formula  symmetry  case  method  result
Ca3HfTiMnO9  P3m1  -  mBJ  harmonic mean of the directional hole effective masses 1.467 mₑ; largest on-site spin moment 2.529 μ_B
Ta5Nb5Mn2  Pmm2  Pmm2 order with 52% unlike pairs  MACE-MPA-0 (machine-learned potential)  Θ$_D$ (elastic) 288.4 K
tetragonal Ti$_4$NbCo$_5$  P4/mmm, no. 123  -  SevenNet-0 (machine-learned potential)  Voigt–Reuss–Hill shear modulus 18.15 GPa; Hill-averaged Young's modulus 52.54 GPa; C11 174.3 GPa; C12 159.6 GPa; C13 159.5 GPa; C33 183.9 GPa
PtPd2Al  P4/mmm  -  LAK  average DOS within approximately ±0.2 eV of the Fermi level 0.792 states/eV per atom; Fermi-surface average of v$_F$ 3.705 10⁵ m/s